DFT results

| crystal | symmetry | system | functional | substitution energy [eV] |
|---|---|---|---|---|
| AsGaInSb | R3m | beryllium on the gallium site, 1 out of 7 | PET-MAD-S 1.6 (machine-learned potential) | 0.58 |
| SnGeSiN4 | P21/m | Ga substituting for Sn, 1 in 4 | PET-OMat-S (machine-learned potential) | -0.58 |